Calculated properties

With PET-OMat-S+D3(BJ) (machine-learned potential), we obtain for orthorhombic ordered InP0.25As0.25Sb0.5 (#25) (+1% biaxial strain in the (001) plane, other dimensions held) (remark: without LO-TO splitting) a top zone-centre optical mode of 269 cm⁻¹.

With PBEsol, we obtain for Sn2HfSiO8 (Cmm2) (remark: without LO-TO splitting) a top zone-centre optical mode of 800 cm⁻¹.

Calculations on monoclinic CuK2F2Br2 (#12) with MACE-MPA-0 (machine-learned potential) (remark: without LO-TO splitting) yield a top zone-centre optical mode of 458 cm⁻¹.

Calculations on cubic ZnBa2SeO6 (#225) (+2.4% biaxial strain in the (001) plane, other dimensions held) with PBEsol (remark: without LO-TO splitting) yield a top zone-centre optical mode of 577 cm⁻¹.

Calculations on tetragonal cadmium tin sulfide (CdSn3S4) (#123) with r²SCAN (remark: without LO-TO splitting) yield a top zone-centre optical mode of 241 cm⁻¹.

With r²SCAN, we obtain for cubic yttrium aluminum fluoride (YAlF6) (#225) (-3% biaxial strain in the (001) plane) (remark: without LO-TO splitting) a top zone-centre optical mode of 732 cm⁻¹.

With PBEsol, we obtain for cubic potassium zirconium tantalum oxide (K2ZrTaO6) (#225) (remark: without LO-TO splitting) a top zone-centre optical mode of 854 cm⁻¹.

With PBEsol+D3(BJ)-ATM, we obtain for monoclinic ordered AlSeCl0.5Br0.5 (#8) (remark: without LO-TO splitting) a top zone-centre optical mode of 529 cm⁻¹.